Simulation summary

Compound & Symmetry & Case & Theory & Remark & Q at fixed vacancy concentration [eV] \\
\hline
OsAl & Pm-3m & Cu migration by the vacancy mechanism, on Al's site, paired with a vacancy of Al & RPBE on r2SCAN geometries & the same calculation in r2SCAN missed its lab check; an upper bound; a lower path may be missing & 2.83 \\